At the HSE12s level, PdAl₂ [#225] ((110)-plane biaxial strain: -1.5%) shows a volume per atom of 16.8 Å^3/atom. According to PBEsol, HgInPS [#160] (remark: doubtful: the gap is so narrow that the bands may be crossed or inverted) has a calculated Eg^dir of 0.062 eV. According to MACE-MPA-0 (machine-learned potential), InAl₃Sb₂As₂ [#160] has a lowest Γ-point phonon frequency excluding acoustic modes (imaginary reported as negative) of 35.22 1/cm. At the r2SCAN level, Nb₃MoRu₂ [#123] (ε_[001] = +0.75%, uniaxial) (remark: doubtful: the k-mesh, or the interpolation on it, may be too coarse) shows a DOS within ~0.2 eV of EF of 0.714 states/eV per atom. At the HSE06 level, Ba₂SeH₂ [#139] (ε_[100] = +1.6%, uniaxial) (remark: doubtful: two programs disagree under PBEsol) shows a hole effective mass (harmonic mean over directions) of 1.948 m₀. At the HSE06 level, CGa₄Cl₆O [#160] shows a calculated Eg^dir of 3.666 eV. According to HSE06+D3, C10H7As3 [P-1] has a calculated bandgap of 2.20 eV. According to r2SCAN+rVV10, VSn₃Se₈ [#164] (remark: doubtful: it includes the strain energy of another functional's geometry) has an E_form of -0.49 eV/atom. At the r2SCAN+D3(BJ) level, C₂H₈ClN₅O [#2] (ε_[001] = -1.5%, uniaxial) (remark: doubtful) shows an effective mass of electrons of 4.49 m₀. At the PBEsol level, Ta₃Nb₂VAs₃P₃ [#5] (ε_[001] = +3%, uniaxial) shows a volume per atom of 16.2 Å^3/atom. At the PBEsol level, Rb2CaMgAs2 [P-4m2] (remark: doubtful) shows a hole effective mass (harmonic mean over directions) of 1.732 m₀. According to MACE-MPA-0 (machine-learned potential), YScGa₂O₆ [#147] has a volume per atom of 12.0 Å^3/atom.